Computed values

Q: What does r2SCAN+D3(BJ)-ATM give for Sc4P3S (Cmmm, orthorhombic) (+0.8% equibiaxial strain in (100))?
A: The V/N is 18 A^3/atom.

When SbSeBr (SbSI type, Pnma) is measured, the band gap is 1.84 eV.
Task: estimate the LDA result for SbSeBr (P3m1) (P3m1 order with 25% unlike pairs).
Answer: computed band-gap energy 0.0 eV